DFT results

Y₆Ru₂In (Immm) | DFT-r2SCAN | reflectance (λ = 450 nm): 56 % | reflectance (λ = 550 nm): 56 % | reflectance (λ = 633 nm): 54 % | reflectance (λ = 650 nm): 54 %
Ca₃Hf₂ZrAs₆ (C2/m) | DFT-r2SCAN | reflectance (λ = 450 nm): 28 % | reflectance (λ = 550 nm): 44 % | reflectance (λ = 633 nm): 47 % | reflectance (λ = 650 nm): 46 %